Simulation summary

crystal & space group & theory & remark & Zr$_{3}$Pd$_{4}$Sb$_{4}$–Ti$_{3}$Pd$_{4}$Sb$_{4}$ mixing energy (I-42m endmembers as reference) [meV per atom] \\
\hline
Pd$_{4}$TiZr$_{2}$Sb$_{4}$ & I-42m, tetragonal & LDA & doubtful: it includes the strain energy of another functional's geometry & 5.490 \\